* Ru3ScGe in P-6, #174: r2SCAN E_f -0.39 eV atom⁻¹
* YSe2F in P21/m: r2SCAN+rVV10 E_f -2.27 eV atom⁻¹
* MnBaSb2 in I4/mmm, #139: r2SCAN E_f -0.81 eV atom⁻¹
* CaCo2AlSi2 in Amm2: r2SCAN E_f -0.48 eV atom⁻¹